When tetragonal Ge₃Mg₄Sr (#123) is calculated with DFT-PBEsol, the E_f is -0.41 eV per atom. When hexagonal Fe₄NiPt (#191) is calculated with PET-OMat-S (machine-learned potential), the volume per atom is 11.3 Å³/atom. When orthorhombic Ge₄Ir₄Zr₃ (#71) is calculated with PET-OMat-S (machine-learned potential), the polycrystalline shear modulus in the Voigt-Reuss-Hill approximation is 75.38 GPa, the E_VRH is 198.8 GPa, the Poisson's ratio ν_H in the Hill approximation is 0.319, the longitudinal wave velocity of the polycrystalline aggregate is 4.893 km s⁻¹, the transverse sound velocity v_t of the polycrystalline aggregate is 2.522 km s⁻¹ and the θ_D^el is 327.1 K. When trigonal LiNaNb₂S₄ (#164) is calculated with r2SCAN+D3(BJ), the volume per atom is 16.5 Å³/atom. When tetrataenite (FeNi) (ε_[001] = +2.4%, uniaxial) is calculated with N12-SX, the calculated VBM–CBM gap is 0.00 eV. When Sc3Zn4 (I4/mmm) is calculated with MACE-MPA-0 (machine-learned potential), the volume per atom is 18.3 Å³/atom. When trigonal SSe₅Te₄Zr₅ (#156) is calculated with HSE06+D3(BJ), the density of electronic states g(E) within roughly 0.4 eV on either side of the Fermi level is 0.173 states/eV per atom. When rhombohedral AlBGa₃P₅ (#160) is calculated with r2SCANh, the calculated smallest valence-to-conduction band gap at the same k-point is 1.576 eV.